Q: What does DFT-LDA give for a slab cut parallel to the (001) plane of Sn₃GaSc₂ (thickness: approx. 8 Å, indexing: ordered cell, substitution: Al for outermost Sn)?
A: The E_vac − EF is 3.73 eV.

Q: What does vdW-DF3-opt2 give for TaZr₄C₄ (space group I4/m)?
A: The computed Eg is 0.00 eV.